HSE06 predicts that HfSeH2 in R3m has a calculated direct band gap of 1.306 eV, a Voigt–Reuss–Hill shear modulus of 76.99 GPa, an E$_{VRH}$ of 188.3 GPa, a C11 of 244.8 GPa, a C12 of 68.20 GPa and a C13 of 37.48 GPa.
r2SCAN+D3(BJ) gives CBr4N2S3 in Pna21 (at 2 GPa) (remark: doubtful) a direction-averaged hole mass m$_h$ (harmonic mean) of 2.292 m₀.